Calculated properties

r2SCAN run on CuPd6Mo in P4/mmm, No. 123 finished: minimum Mo–Pd interatomic distance = 2.72 Å, nearest-neighbour Pd–Pd distance = 2.72 Å, minimum Pd–Cu interatomic distance = 2.75 Å
r2SCAN+rVV10 run on Tl5AtBr8 in I-4 finished: ⟨V_Bader⟩(Tl) = 32.0 Å3, ⟨V_Bader⟩(At) = 31.1 Å3, ⟨V_Bader⟩(Br) = 35.3 Å3
r2SCAN+rVV10 run on BeH2Br2 in C2/c finished: magnitude of CQ(H) = 0.224 MHz, max. NQR freq. (H) = 0.168 MHz, Br-site Vzz = -27.2 ×10²¹ V/m², quadrupole asymmetry parameter for bromine = 0.78, magnitude of CQ(Br) = 203 MHz, max. NQR freq. (Br) = 111 MHz
r2SCAN run on Pb2VO8Se2Cl in P21, No. 4 finished: Pugh's ductility index (B/G) = 1.69, longitudinal acoustic velocity = 3.55 km s⁻¹, shear-wave speed cs = 2.04 km s⁻¹, mean acoustic wave velocity = 2.27 km s⁻¹, Debye temp. = 269 K, lower limit of lattice thermal conductivity = 0.67 W/m-K